Calculations on the point defect Sn$_{\mathrm{Mg}}$ (13-fold site) in Ga$_{2}$Mg$_{6}$Pt (space group P31m) (site fraction 1/36) with r2SCAN (remark: doubtful) yield a substitution energy of 0.35 eV.
Calculations on the point defect Ge$_{\mathrm{C}}$ (next to 6 Zr) in C$_{2}$Hf$_{3}$N$_{4}$Zr$_{3}$ (space group P3m1) (site fraction 1/6) with PBEsol yield a substitution energy of 3.52 eV.